DFT results

rutile-type TiO₂ with 1 Be and 2 Ta substituted on the Ti sublattice per 16-formula-unit cell, space group Cm, lowest-energy configuration sampled, fully relaxed at zero pressure, a ≤ b in the parent rutile frame | LDA (remark: not checked against measurements; the rutile cell is partly reconstructed; the rutile cell can't hold a distortion that may lower it) | lattice parameter a 4.564 Å | unit cell parameter b 4.625 Å | c lattice parameter 2.921 Å | V/Z 30.82 Å³ | greatest deviation of any interaxial angle from 90° 0.1 deg